Crystal  System  Method  Remark  Result
reduced-density amorphous InGaZnO4 (ρ = 5.24 g cm⁻³)  O atom (bonded to 3 In; 4.00 Å from the defect) at interstitial H (charge +1; as a hydroxyl; nearest metals Ga at 2.5 Å, Zn at 2.5 Å, Zn at 2.9 Å, In at 3.1 Å and In at 3.4 Å)  LAK on r²SCAN geometries  such values missed their lab check; a learned potential made the glass; the sign means little, as η is near 1  quadrupole coupling C_Q of ¹⁷O -4.48 MHz
beta-Si3N4  pair made of a silicon vacancy and a nitrogen vacancy, charge -1, on the N site with 3 Si at 1.73 Å and the N site with 3 Si at 1.73 to 1.74 Å, atom: N with 1 N at 1.52 Å and 2 Si at 1.72 to 1.76 Å, part of the defect  PBEsol ΔSCF on r²SCAN geometries  such values missed their lab check  core-level N 1s binding-energy shift (relative to the mean over N's sites in the perfect crystal) 0.55 eV
reaction Ru(acac)* → Ru* + acac* on Ru(10-15)  acac: acetylacetonate  rev-vdW-DF2  this method puts whole depositions too far uphill  reaction energy (each species adsorbed separately) -0.09 eV
hydroxylated monoclinic HfO2(-111), with 2.3 terminal OH and 2.3 bridging OH per nm²  intact adsorbed CO2, coverage 0.76 per nm²  r²SCAN on r²SCAN+rVV10 geometries  at best metastable, as a reacted form is lower  shift of the vacuum level by the adsorbate (relative to the adsorbate-free surface) 0.27 eV
(101)-oriented α-cristobalite SiO2 with surface concentrations of 2.4 × 10¹⁴ OSi(CH3)3/cm² and 2.4 × 10¹⁴ OH/cm²  C atom (in CO2; bonded to 2 O, and to C of the surface) of reacted CO2 (turned into C2H3O2 (with CH3 from the slab, on Si)), adsorption density 0.61 nm⁻²  r²SCAN+rVV10  one of several forms of this termination; other products may be lower  shortest bond length C-O 1.21 Å; longest bond length C-O 1.36 Å; bond length C-C (to the surface) 1.49 Å; height above the adsorbate-free surface's top heavy atom -0.3 Å
otherwise hydrogen-covered silicon (110) face  band of the bend of SiH bonded to Ge and two Si (2 modes per cell) at the reacting site after the step Cl* + H* → HCl(g) (at two bonded surface atoms (Ge-Cl and Ge-H)), computational cell 1.3 nm² in area  GGA-PBEsol  not checked against measurements; the product may have lower forms  infrared intensity (per cell, field normal to the surface) 1.0 km/mol
Mo((CH3)3CN)Cl2 adsorbate on the Mo(110) slab  -  RPBE//rev-vdW-DF2  the same calculation in rev-vdW-DF2 missed its lab check; a bond is so stretched that an adsorbate may be little more than its pieces; some starts fell apart, so it may be short-lived  formation energy (against Mo(s), CH4(g), NH3(g), HCl(g) and H2(g)) 1.49 eV
(Gd,Ga):Hf0.5Zr0.5O2, tetragonal P42/nmc, 3.12% Gd plus 3.12% Ga cation-site substitution with compensating vacancies on 1.56% of O sites  unstressed, disorder represented by a single Hf15Zr15GdGaO63 quasirandom cell  r²SCAN+rVV10  the tetragonal cell is distorted, and is tetragonal only on average  mean Born effective charge of Gd 4.04 e; mean Born effective charge of Hf 5.26 e; mean Born effective charge of Zr 5.34 e; mean Born effective charge of Ga 3.27 e; mean Born effective charge of O -2.64 e
amorphous indium gallium zinc oxide with an atomic ratio of In:Ga:Zn = 2:2:1  Ga atom (neighbours O at 1.88, 1.91, 1.97 and 2.00 Å; H at 1.75 Å; nearest metal Zn at 2.71 Å; 1.75 Å from the defect) at interstitial H (charge -1; as H on metal; nearest metals Ga at 1.8 Å, Zn at 1.9 Å, In at 2.0 Å, Ga at 3.3 Å and Zn at 3.7 Å)  r²SCAN ΔSCF  not checked against measurements; a learned potential made the glass; usually not the lowest form at this charge; without the cell's charged background, about 0.2 eV higher per unit of positive charge  core-level Ga 2p binding-energy shift (relative to its element's mean in the defect-free film) 0.27 eV
amorphous indium gallium zinc oxide with an atomic ratio of In:Ga:Zn = 1:2:1  Ga atom (with a share of the trapped electrons; neighbours O at 1.84, 1.90 and 1.92 Å; nearest metal In at 2.67 Å; 1.55 Å from the defect) at an O vacancy holding one H (charge -1; as H on metal; the missing O was bonded to 2 In and 1 Ga; nearest metals Ga at 1.6 Å, In at 1.9 Å, In at 2.3 Å, In at 3.2 Å and Zn at 3.3 Å)  r²SCAN  not checked against measurements; a learned potential made the glass; metals trap two of the electrons, and in HSE06 such forms are almost never as stable as charge +1; without the cell's charged background, about 0.2 eV higher per unit of positive charge; with the core hole its sign may differ  initial-state Ga 1s binding-energy shift (relative to its element's mean in the defect-free film) 0.22 eV; initial-state Ga 1s binding-energy shift (relative to the same atom without the defect) 0.16 eV
the reaction CH3CH2C* → CH3CHC* + H* on Si-terminated C54-TiSi2(111)  -  harmonic transition-state theory on r²SCAN+rVV10//rev-vdW-DF2  the same calculation in rev-vdW-DF2 missed its lab check on barriers  log10 of the forward rate constant in s⁻¹ (200 °C) 6.9; log10 of the forward rate constant in s⁻¹ (300 °C) 7.8; log10 of the forward rate constant in s⁻¹ (400 °C) 8.5; log10 of the backward rate constant in s⁻¹ (300 °C, per site at unit coverages) 8.6
tetragonal (P42/nmc) Hf0.5Zr0.5O2  clamped to the polar phase's (001) plane at -3% biaxial strain, in its own lowest orientation, one quasi-random Hf16Zr16O64 cell  r²SCAN  not checked against measurements  shortest edge of the pseudocubic cell 4.899 Å; middle edge of the pseudocubic cell 5.109 Å; longest edge of the pseudocubic cell 5.259 Å
isolated slab with 8 metal-atom layers built from bulk ferroelectric Pca21 Hf0.5Zr0.5O2 in the (011) orientation  polar axis c, Hf and Zr in alternate planes, with 2 × (F⁻ added on the positive face and O replaced by F on the negative face) per 37 Å² cell, faces named by its polarization as cut  HSE06 on r²SCAN+rVV10 geometries  not checked against measurements; the film left that phase as it relaxed, and what it became depends on the search; rough, as the bare film leaves this phase  energy change from the bare film (per pair of charges put on the faces, taking up HF and giving off H2O, negative if favorable) -1.401 eV
bare Mo(110) vs. a-SiO2 (4.1 OH/nm²)  initial uptake of (ethylcyclopentadienyl)(pyrrolyl)ruthenium with no inhibitor, precursor pressure of 10 Pa  transition-state theory on r²SCAN+rVV10 (no better than guessing on published processes)  this method missed its lab check on sticking probabilities; first steps on ideal surfaces, not a film's selectivity; one patch of a glass that a learned potential made; the limits are for a further step that takes 1 s or no time; the slab has a lower form; this approach missed its lab check on selectivity; uptake on Mo(110) may be too high; uptake on SiO2 is rough  lower limit of log10 of the uptake rate on Mo(110) over that on SiO2 (150 °C) 0.0; upper limit of log10 of the uptake rate on Mo(110) over that on SiO2 (150 °C) 7.1
substrate-free ZrO2 film 6 cation layers thick, cut parallel to the (100) plane of the cubic Fm-3m crystal  pristine surface, fixed symmetry  HSE06 on r²SCAN+rVV10 geometries  not checked against measurements; keeps its phase only while its symmetry is held; the k-mesh can miss a band edge  ionisation energy (mean of both faces) 7.69 eV; electron affinity (mean of both faces) 3.93 eV; theoretical band gap (counting any surface states) 3.76 eV